pair of carbon atoms replacing neighboring sulfur atoms on opposite faces of a free-standing 2H-phase WS2 monolayer
functional: rev-vdW-DF2
remark: such values missed their lab check
trap level Et − Ev (1−/2−): 1.97 eV
trap depth Ec − Et (1−/2−): -0.11 eV
(-1/-2) charge transition level relative to the vacuum level: -3.96 eV

InAl7N8 (Cm), Nb on Al's site, an ordered alloy, on the 4b site with 4 N neighbours at a mean 1.90 Å
functional: HSE06
remark: less sure for a partly filled d or f shell; the host's gap may be too narrow
trap level Et − Ev (2+/1+): 2.56 eV
trap depth Ec − Et (2+/1+): 1.98 eV
trap level Et − Ev (1+/0): 3.40 eV
trap depth Ec − Et (1+/0): 1.14 eV

ZrHfO4 (Pc), titanium atom occupying a hafnium lattice site (TiHf), net spin moment: 1 μB for charge +1, 0 μB for charge 0
functional: DD-r2SCAN
remark: the same atoms are lower as another defect; the host itself traps this carrier about as well
trap level Et − Ev (1+/0): 0.93 eV
trap depth Ec − Et (1+/0): 5.40 eV

ferroelectric NbLiO3 (R3c), potassium atom occupying a niobium lattice site (KNb)
functional: DD-RSH-CAM
trap level Et − Ev (2−/4−): 3.09 eV
trap depth Ec − Et (2−/4−): 3.10 eV